First-principles data

TiWO4 (space group #65), [010] axis strained by +3%, remaining dimensions unchanged
functional: GGA-PBEsol
average nearest-neighbor distance: 1.986 angstrom
minimum first-shell coordination distance d_min of Ti: 1.960 angstrom
longest Ti bond length in the first coordination shell: 2.071 angstrom

CuScO2 (space group P63/mmc), on the lattice of CuGaO2
functional: GGA-PBEsol
average nearest-neighbor distance: 1.843 angstrom
⟨d⟩ from the Sc site to its 6 NNs: 2.026 angstrom